Simulation summary

The neutral point defect Vac_O in SnPbCa2Si2O10 (P21) was studied in DFT-r2SCAN, where its total magnetic moment change ΔM upon vacancy formation equals 0.00 μB.

The neutral point defect Vac_Mg in PdMg2Te2 (I-42d) was studied in DFT-r2SCAN, where its total magnetic moment change ΔM upon vacancy formation equals 0.00 μB.

Within DFT-r2SCAN, the neutral point defect Vac_C in NbTaC2 (P63/mmc) is found to have a total magnetic moment change ΔM upon vacancy formation of 0.00 μB.

The neutral point defect Vac_O in Nb7Sn3O20 (C2/c) was studied in DFT-r2SCAN, where its total magnetic moment change ΔM upon vacancy formation equals -3.52 μB.

Within DFT-r2SCAN, the neutral point defect Vac_C in Zr2UC3 (C2/m) is found to have a total magnetic moment change ΔM upon vacancy formation of 2.43 μB.

The neutral point defect Vac_O in TiCuLaSrO6 (P2/c) was studied in DFT-r2SCAN, where its total magnetic moment change ΔM upon vacancy formation equals 0.00 μB.

The neutral point defect Vac_Ni in PtNi2Hf (Cmcm) was studied in DFT-r2SCAN, where its total magnetic moment change ΔM upon vacancy formation equals 0.00 μB.

Within DFT-r2SCAN, the neutral point defect Vac_O in W3TaNi4O16 (P2) is found to have a total magnetic moment change ΔM upon vacancy formation of 1.8 μB.